NaPaS₃ (R-3)
functional: hybrid DFT (HSE06)
calculated smallest direct band-gap energy E_g,dir: 3.23 eV
calculated band gap in the presence of spin-orbit coupling: 2.97 eV
calculated lowest direct bandgap including spin-orbit interaction: 3.05 eV

LaRu₂Sn₂ (I4/mmm)
functional: DFT (r2SCAN)
maximum ρλ over the transport axes: 27.4 ×10⁻¹⁶ Ω m²

CH3LiO3 (Pna21)
functional: r2SCAN+rVV10
K/G: 2.74
longitudinal sound velocity: 4.79 km s⁻¹
shear-wave speed c_s: 2.37 km s⁻¹
mean acoustic wave velocity: 2.67 km s⁻¹
Debye characteristic temperature: 379 K
κ_L,min: 1.2 W m-1 K-1

Sr₇Ir₄O₁₅ (P2₁)
functional: DFT (r2SCAN)
rate of change of the band gap with pressure: 9.5 meV/GPa
calculated slope of E_g versus the natural logarithm of volume: -1.13 eV
calculated hydrostatic deformation potential of the lowest direct gap (dE/d ln V): -1.09 eV
incompressibility K: 119 GPa

BaCuZn₂F₈ (P-1)
functional: DFT (r2SCAN)
rate of change of the band gap with pressure: -74.2 meV/GPa
calculated slope of E_g versus the natural logarithm of volume: 2.84 eV
calculated hydrostatic deformation potential of the lowest direct gap (dE/d ln V): 3.01 eV
d(log moment)/d(log volume): 0.15
incompressibility K: 38.3 GPa

Cu₂F₃ (C2/c)
functional: hybrid DFT (HSE06)
calculated spin-resolved band gap (one channel): 3.72 eV

Zr₄PdGa (I422)
functional: DFT (r2SCAN)
absorption cross section per unit volume of a small sphere in water from 400 to 700 nm: 17 μm²/μm³
absorption cross section per unit volume of a small sphere in water from 700 to 1350 nm: 4.2 μm²/μm³

CrFeB (Pnma)
functional: DFT (r2SCAN)
average volume of chromium atoms by Bader partitioning: 9.2 Å3
average volume of iron atoms by Bader partitioning: 9.8 Å3
average volume of boron atoms by Bader partitioning: 8.9 Å3